Simulation summary

Task: estimate the LAK on r2SCAN geometries result for an In atom (with a share of the trapped electrons; neighbours O at 2.17, 2.18, 2.32, 2.37 and 2.44 Å; nearest metal Zn at 2.65 Å; 1.87 Å from the defect) at an O vacancy (charge 0; the missing O was bonded to 2 In, 1 Ga and 1 Zn; nearest metals Zn at 1.5 Å, In at 1.9 Å, Ga at 2.1 Å, In at 3.0 Å and Ga at 3.6 Å) in amorphous InGaZnO4 (cooled at 3 K/ps) (remark: such values missed their lab check, which had only other elements; a learned potential made the glass; includes a lasting rearrangement of the glass).
Answer: quadrupole coupling C_Q of ¹¹⁵In -249 MHz and field-gradient asymmetry η 0.60